Simulation summary

compound	symmetry	case	method	density of states within about 0.2 eV of the Fermi level [states/eV per atom]
SnSTe	P3m1	ultrathin sheet, 1 layer	r²SCAN+D3(BJ)	0.298
CuAu-type NaBi(110) surface	-	7.2 Å film	r²SCAN+rVV10	0.892